Simulation summary

At the LDA level, In4PAsSb2 (R3m) shows an energy of formation of -0.12 eV per atom.

At the PBE+U level, iron(III) tellurate (P4_2/mnm) shows an energy of formation of -1.65 eV per atom.

According to PBEsol, K5NaSe3 (P-62m) has an energy of formation of -0.91 eV per atom.

At the vdW-DF-C09 level, MoReSe4 (P-3m1) (remark: doubtful: it includes the strain energy of another functional's geometry) shows an energy of formation of -0.34 eV per atom.

At the PBE level, TiLa2CaO6 (R-3) shows an energy of formation of -3.26 eV per atom.

At the PET-OMat-S (machine-learned potential) level, HfCrCuSe4 (P2/m) shows an energy of formation of -0.75 eV per atom.

At the SevenNet-l3i5 (machine-learned potential) level, Pb2HfRuO6 (C2/m) shows an energy of formation of -1.76 eV per atom.

According to LDA, Ge2BiGaTe5 (P3m1) has an energy of formation of -0.13 eV per atom.

At the AM05 level, CdCa3F8 (Cmmm) shows an energy of formation of -3.60 eV per atom.

According to LDA, Pb2SnTiO6 (Fm-3m) has an energy of formation of -2.15 eV per atom.

At the PBEsol level, MgCo4O5 (I-4m2) shows an energy of formation of -1.07 eV per atom.

According to LDA, GaPtZn2 (F-43m) has an energy of formation of -0.26 eV per atom.

According to SevenNet-l3i5 (machine-learned potential), AlZnEuP2 (P2_1/m) (remark: doubtful: it relaxed to a cell whose proportions differ from the given one's by over 8%) has an energy of formation of -0.74 eV per atom.

At the r2SCAN level, TlPbI3 (Pm-3m) (remark: doubtful: it includes the strain energy of another functional's geometry) shows an energy of formation of -0.75 eV per atom.

At the rVV10 level, KMg2Ga (F-43m) shows an energy of formation of 0.13 eV per atom.

According to BLYP, SnSi5C6 (Pm) (remark: doubtful: it includes the strain energy of another functional's geometry) has an energy of formation of -0.02 eV per atom.

At the TPSS level, MoV2TiN4 (P-3m1) (9% unlike-species pairs, P-3m1 ordering) (remark: doubtful: it includes the strain energy of another functional's geometry) shows an energy of formation of -1.06 eV per atom.

According to revPBE, Hf2SrPbO6 (P4/mmm) (remark: doubtful: it includes the strain energy of another functional's geometry) has an energy of formation of -2.81 eV per atom.

At the r2SCAN level, Pd2GeSi2 (I4/mmm) (remark: doubtful: it includes the strain energy of another functional's geometry) shows an energy of formation of -0.14 eV per atom.

At the PBE level, ReLa2O5 (P4/n) (remark: doubtful: it includes the strain energy of another functional's geometry) shows an energy of formation of -2.78 eV per atom.

At the PBEsol level, Ba4RbSb3O (I4/mcm) shows an energy of formation of -1.45 eV per atom.

At the PET-MAD-S 1.6+D3(BJ) (machine-learned potential) level, Ga3InTe4 (P3m1) shows an energy of formation of -0.43 eV per atom.

At the r2SCAN level, Cs3MgBr5 (I4/mcm) shows an energy of formation of -2.07 eV per atom.

At the LDA level, Cd8S7Se (P3m1) shows an energy of formation of -0.67 eV per atom.

At the SevenNet-0 (machine-learned potential) level, Ge2S3Te (P3m1) (remark: doubtful: it includes the strain energy of another functional's geometry) shows an energy of formation of -0.19 eV per atom.

At the PBEsol level, double perovskite TaScBa2O6 (100% unlike-species pairs, P4/mmm ordering) shows an energy of formation of -3.33 eV per atom.

According to PBE, MnCo2 (P-3m1) (remark: doubtful: it includes the strain energy of another functional's geometry) has an energy of formation of 0.19 eV per atom.

At the LDA level, GeSiCSn (R3m) shows an energy of formation of 0.46 eV per atom.

According to LAK, InAlY2N4 (R3m) (remark: doubtful: it includes the strain energy of another functional's geometry) has an energy of formation of -1.08 eV per atom.

At the MACE-MPA-0 (machine-learned potential) level, SnIn2HgMg2 (Pm) shows an energy of formation of -0.07 eV per atom.

According to LDA, Cs2Pb2F3Br3 (Pmm2) (remark: doubtful: it includes the strain energy of another functional's geometry) has an energy of formation of -2.01 eV per atom.

According to PBE, V7Ta3Ge6 (P-62m) (remark: doubtful: it includes the strain energy of another functional's geometry) has an energy of formation of -0.35 eV per atom.